crystal, space group, method, remark, Tr(κL)/3 at 300 K [W/mK], direction-averaged lattice contribution to the thermal conductivity at 300 K with every element isotopically pure [W/mK]
CdHgZnSe3, Imm2, PBEsol, doubtful: two programs disagree under PBEsol, 1.628, 1.642